Computed values

- dehydrated surface of amorphous SiO₂ bearing strained, exposed Si centers and 1.4 free OH groups per square nanometer, MoO2Cl2 adsorbed on a full inhibitor layer of butanethiol (bound by BuSH → C4H9S* + H*; 0.7 per nm²), in-plane cell area 1.45 nm², pressure of the gas 10 Pa: transition-state theory on rev-vdW-DF2//r2SCAN+rVV10 (remark: not checked against measurements; one patch of a glass that a learned potential made; the slab has a lower form; with estimated vibrations) log10 of the equilibrium fractional coverage by the intact molecule, ignoring reactions (400 °C) -9.4
- hydroxylated monoclinic HfO₂(1̄11) surface (2.3 terminal OH/nm², 2.3 bridging OH/nm²), C atom (in C3H7Cl2Si; bonded to 2 H, C and Si) of the adsorbed product of the step O-H* + Si(nPr)Cl3 → O-Si(nPr)Cl2* + HCl, coverage 0.76 × 10¹⁴ cm⁻²: HSE06 ΔSCF on r2SCAN+rVV10 geometries (remark: not checked against measurements; the product may have lower forms) core-level C 1s binding-energy shift (relative to C bonded to 2 H, C and Si in gaseous Si(nPr)Cl3) -2.13 eV
- (0001) surface of β-Si₃N₄ covered by 6.0 NH₂ and 6.0 NH per nm², reaction N-H* + SiMe3(NEt2) → N-SiMe3* + HNEt2 (first ligand exchange), lateral cell area of 1.50 nm²: ωB97M-V//r2SCAN+rVV10 with a CCSD(T) cluster correction (remark: not checked against measurements; includes a rearrangement after desorption; the by-product is still bonded) desorption energy of the gaseous product -1.42 eV
- reaction MoO(acac)2(OH)* → MoO(acac)2* + OH* on Mo(110), acac: acetylacetonate: r2SCAN+rVV10//rev-vdW-DF2 (remark: this method puts whole depositions too far uphill) reaction energy (each species adsorbed separately) -0.68 eV
- clean Si0.25Ge0.75(001)-2×1, band of the bend of SiH bonded to two Ge and Si (2 modes per cell) at the reacting site after the step Si2H6(g) → Si2H5* + H* (at the two atoms of one dimer (bare Si and bare Si)), 2.5 nm² cell: GGA-PBEsol (remark: not checked against measurements; the product may have lower forms) infrared intensity (per cell, field normal to the surface) 0.1 km/mol
- GaN, (Mg_Ga + Sc_Ga) complex, charge -1, Cs symmetry, local vibrational mode: the 2nd highest of 3, in a phonon gap: PBEsol at r2SCAN's lattice (remark: its lab check passed, but had no case like this) harmonic wavenumber 361 cm-1
- aqueous cleavage of the Si-O bond of Si(OH)2-O in the ring Si(OH)2O(Si(OH)2O) (a cluster model of strained SiO2) by F⁻, explicit solvation by 3 further H2O, 1 mol dm⁻³ etchant, by an associative mechanism: ωB97M-V/SMD//B3LYP-D4 (remark: this method missed its lab check) electronic energy of the reactant complex relative to the separated reactants -74.2 kJ/mol, electronic energy of the first transition state relative to the separated reactants (Si-F forms) -59.9 kJ/mol, electronic energy of the intermediate relative to the separated reactants (adduct) -127.7 kJ/mol, electronic energy of the second transition state relative to the separated reactants (Si-O breaks) -120.4 kJ/mol, electronic energy of the product complex relative to the separated reactants -152.8 kJ/mol
- gaseous Rh(CO)(PMe3), name: carbonyl(trimethylphosphine)rhodium: binary-encounter-Bethe (BEB) theory on Hartree-Fock orbitals with an ωB97M-V threshold (remark: not checked against measurements; Hartree-Fock's electronic state may differ from DFT's) electron-impact ionization rate coefficient (Maxwellian electrons, kT = 2 eV) 1.1e-15 m³/s, electron-impact ionization rate coefficient (Maxwellian electrons, kT = 3 eV) 6e-15 m³/s, electron-impact ionization rate coefficient (Maxwellian electrons, kT = 5 eV) 3.2e-14 m³/s, electron-impact ionization rate coefficient (Maxwellian electrons, kT = 10 eV) 1.5e-13 m³/s
- InGaZnO4 (P2/m), Al on Zn's site next to interstitial O, with its cations ordered, in its lowest form at each charge: r²SCAN (remark: not checked against measurements) lowest principal value of the elastic dipole (positive if it expands the crystal) (charge -1, Fermi level at the valence band top) -2.2 eV, middle principal value of the elastic dipole (positive if it expands the crystal) (charge -1, Fermi level at the valence band top) 10.3 eV, highest principal value of the elastic dipole (positive if it expands the crystal) (charge -1, Fermi level at the valence band top) 12.6 eV
- an isolated pair of neutral B atoms, lowest electronic state found, spin-unrestricted: scalar-relativistic r2SCAN expectation value of S² (0.05 Å apart) 0.00, expectation value of S² (0.07 Å apart) 0.00, expectation value of S² (0.1 Å apart) 0.00, expectation value of S² (0.125 Å apart) 0.00, expectation value of S² (0.15 Å apart) 0.00, expectation value of S² (0.2 Å apart) 0.00
- amorphous 5:1:3 indium-gallium-zinc oxide, In atom (bonded to 6 O at 2.15 to 2.28 Å), undefected host, quenched structure no. 3: r2SCAN with semicore states (remark: such values missed their lab check, which had only other elements; a learned potential made the glass; the sign means little, as η is near 1) quadrupole coupling C_Q of ¹¹⁵In -67 MHz
- polar orthorhombic (Pca21) HfO2 with Si on 6.25% of the cation sites, (001) film at -1% biaxial strain, one quasi-random Hf30Si2O64 cell, single domain, axis 1 the long one and 3 along the polarization as counted from fluorite: GGA-PBEsol (remark: not checked against measurements) piezoelectric constant d33,f of a clamped film (along its normal) -3.88 pm/V
- MoSi2, step along [1-10] on the (110) surface, C11b structure, unreconstructed, one layer high, from the vicinal (1 1 -1) surface with terraces 7.8 Å wide, second lowest-energy edge termination in PBEsol at midway chemical potentials, whose least coordinated atom is Si with 5 neighbours, stoichiometric: GGA-PBEsol (remark: the same calculation in r2SCAN+rVV10 missed its lab check) step formation energy per period 751 meV, step formation energy per length 166.4 meV/Å
- sapphire (Al₂O₃), Nb_Al center: r2SCAN with HSE06 band edges zero phonon line (electron capture at charge +2) 4.34 eV, relaxation energy (electron capture at charge +2) 1.21 eV, mean phonon energy (electron capture at charge +2) 97 meV, lower bound on the Huang Rhys factor (electron capture at charge +2) 12.5, classical barrier to nonradiative capture (electron capture at charge +2) 2.03 eV, emission width at 300 K (electron capture at charge +2) 0.82 eV
- Pca2₁ Hf₀.₅Zr₀.₅O₂, biaxially strained (+1%) (001) film, single Hf₁₆Zr₁₆O₆₄ SQS, coherent polarization reversal, O-crossing path through Pbcm (cation planes traversed): r²SCAN (remark: the same calculation in r2SCAN+rVV10 missed its lab check; real films switch at far lower fields) intrinsic coercive field from the path's steepest slope (forward) 16.5 MV/cm, intrinsic coercive field from the path's steepest slope (backward) 16.5 MV/cm
- Si, (S_Si + Se_Si) complex, charge 0, atom: Si with 1 S at 2.30 Å and 3 Si at 2.33 to 2.35 Å, 2.3 Å from the defect: PBEsol ΔSCF on r2SCAN geometries (remark: such values missed their lab check; one k-point can split like atoms by about 0.3 eV; the frozen core may make Si's shifts 10 to 20% too large; less sure, as charge may have moved towards the hole) core-level Si 2p binding-energy shift (relative to the perfect crystal) 0.35 eV
- aqueous cleavage of the Si-O bond of SiF3-OSO2OH (a cluster model of SiO2 in sulfuric acid) by water (helped by H3PO4), explicit solvation by 3 further H2O, 1 mol dm⁻³ etchant, by an associative mechanism: r2SCAN-D4/SMD//B3LYP-D4 (remark: this method missed its lab check; a lower path may exist) Gibbs energy barrier at 25 °C (largest rise from the reactants or any minimum reached first, even off the path) 33.8 kJ/mol, log10 of the Eyring rate per bond in s⁻¹ (25 °C, 1 mol/L of etchant) 6.9
- amorphous 4:1:1 indium-gallium-zinc oxide, O atom (bonded to 2 Ga and 1 Zn; 2.28 Å from the defect) at an O vacancy (charge +2; the missing O was bonded to 3 In and 1 Ga; nearest metals In at 2.2 Å, Ga at 2.2 Å, In at 2.4 Å, In at 2.7 Å and Zn at 3.0 Å): HSE06 on r2SCAN geometries (remark: such values missed their lab check; a learned potential made the glass; includes a lasting rearrangement of the glass) quadrupole coupling C_Q of ¹⁷O 4.83 MHz
- a 2-atom W cluster on monolayer MoSe2, unreacted with the surface: HSE06+D3(BJ)//r2SCAN+rVV10 (remark: the same calculation in r2SCAN+rVV10 missed its lab check; rests on an intact structure that is metastable against reacting with the surface) energy of the heaped or upright form less the flat-lying form 0.10 eV
- TMGa on the bare InP(110) surface, coverage 0.68 per nm², reacted: split into GaC2H6 (on P) and CH3 (on In), 1 Ga-C bond opened: r2SCAN+rVV10 (remark: this method missed its lab check; other products may be lower) reactive adsorption energy from the gas (negative if exothermic) -1.37 eV
- pair of neutral Sn and I atoms in vacuum, lowest-energy state found, μ > 0 for I(δ+) polarity: scalar-relativistic r2SCAN dipole moment (1.4 Å apart) 2.48 D, dipole moment (1.5 Å apart) 2.51 D, dipole moment (1.6 Å apart) 2.48 D, dipole moment (1.8 Å apart) 2.19 D, dipole moment (2 Å apart) 1.59 D, dipole moment (2.2 Å apart) 0.74 D
- bare Mo(110) surface versus an amorphous Si₃N₄ surface with 4.3 NH₂ per nm² and 4.3 NH per nm², initial uptake of MoCl5 after the inhibitor 2,2,6,6-tetramethyl-3,5-heptanedione (enol) (100 Pa; a full layer wherever it stays), precursor pressure at the surface 10 Pa: transition-state theory on rev-vdW-DF2//r2SCAN+rVV10 (no better than guessing on published processes) (remark: this method missed its lab check on sticking probabilities; first steps on ideal surfaces, not a film's selectivity; one patch of a glass that a learned potential made; the slab has a lower form; this approach missed its lab check on selectivity; uptake on Mo(110) may be too high; uptake on Si3N4 may be too high) log10 of the uptake rate on Mo(110) over that on Si3N4 (250 °C) 0.0, log10 of the uptake rate on Mo(110) over that on Si3N4 (400 °C) 0.5
- wurtzite GaN with Be on 6.25% of the cation sites and compensating vacancies on 2.08% of the N sites, stress-free, one quasi-random Ga45Be3N47 cell, uniform polarization reversal through the layered hexagonal structure: r²SCAN (remark: not checked against measurements) switching barrier 452.9 meV per formula unit, energy of the reversed state relative to the start, with the dopants left in place 19.9 meV per formula unit, spontaneous polarization (half the charge switched along c) 132.5 μC/cm²
- bare W(110), tetraisopropoxohafnium adsorbed on a full inhibitor layer of butanethiol (bound by BuSH → C4H9* + S* + ½ H2; 2.7 per nm²), less one molecule per cell,, 1.48 nm² cell: transition-state theory on optB88-vdW//r2SCAN+rVV10 (remark: not checked against measurements; with estimated vibrations) Arrhenius activation energy of molecular desorption (250 °C) 2.26 eV, log10 of the rate constant of molecular desorption in s⁻¹ (150 °C) -4.3, log10 of the rate constant of molecular desorption in s⁻¹ (250 °C) 0.9, log10 of the rate constant of molecular desorption in s⁻¹ (350 °C) 4.4
- Cu (Fm-3m), As on Cu's site: PBEsol + defect scattering theory residual resistivity in the dilute limit 5.97 μΩ cm per at.%
- TiO₂ with a rutile-type crystal structure, film with -0.5% biaxial strain in the (111) plane, C2/m symmetry, ideal rutile frame with a ≤ b, single-domain state at constant strain and 0 K: LDA (remark: the same calculation in r2SCAN+rVV10 missed its lab check; functionals disagree over twofold along one direction; undoped rutile TiO2 comes out much too soft) lowest principal static permittivity 153, middle principal static permittivity 193, highest principal static permittivity 287
- gaseous Ni(CO)(N2)⁺, doublet, cation of: carbonyl(dinitrogen)nickel: ωB97X-D3(BJ) zero-point energy 0.428 eV, lowest harmonic wavenumber 67 cm-1, highest harmonic wavenumber 2509 cm-1
- pair of neutral Li and V atoms in vacuum, unrestricted formalism, lowest electronic state obtained: scalar-relativistic CCSD(T) (remark: less sure, as one determinant describes the pair poorly; unlike r2SCAN's) net number of unpaired spins (1.6 Å apart) 4
- the gas-phase reaction Ge(thd)2 → Ge(thd) + thd, thd: 2,2,6,6-tetramethyl-3,5-heptanedionato: a collision-limit estimate on ωB97M-V//PBE0-D3(BJ) (remark: not checked against measurements) log10 of an upper bound on the high-pressure rate constant in s⁻¹ (200 °C) -19.3, log10 of an upper bound on the high-pressure rate constant in s⁻¹ (300 °C) -12.1, log10 of an upper bound on the high-pressure rate constant in s⁻¹ (400 °C) -7.0
- aqueous oxidation of the Si-C bond of Si(OH)3-CH3 (a cluster model of a low-k organosilicate) by peracetic acid, stepwise oxidation mechanism, 3 additional explicit waters, etchant concentration 1 mol/L: ωB97M-V/SMD//B3LYP-D4 (remark: this method missed its lab check; probably too high, as this functional overestimates saddles with a long O-O bond) electronic energy of the second transition state relative to the separated reactants (C-O forms, Si-C breaks, O-O breaks and H transfer) 94.5 kJ/mol
- amorphous In-Ga-Zn oxide (In:Ga:Zn = 2:1:3), In atom (bonded to 6 O; 3.85 Å from the defect) at an O vacancy holding two H (charge 0; as two H on metals; the missing O was bonded to 1 In, 1 Ga and 2 Zn; nearest metals Ga at 1.9 Å, Zn at 2.1 Å, Zn at 2.1 Å, In at 2.4 Å and Zn at 3.3 Å): r²SCAN (remark: such values missed their lab check, which had only other elements; a learned potential made the glass) quadrupole coupling C_Q of ¹¹⁵In -261 MHz, field-gradient asymmetry η 0.70
- Si₃₂P₄O₇₄ model of phosphosilicate glass with one phosphorus atom per eight silicon atoms, reaction P-O + NH3 → P-NH2 + H-O of one molecule with one P-O bond, averaged over 3 representative bonds: PBE0-D3(BJ) on r2SCAN+rVV10 geometries (remark: barely checked against measurements; the glass is a bond-switching model; probably about 0.2 eV too low, to judge by coupled cluster on molecules; at some sites a higher saddle may lie on the way; at some sites the H passes by way of another atom) transition-state energy (relative to the free gas and the empty glass) 1.53 eV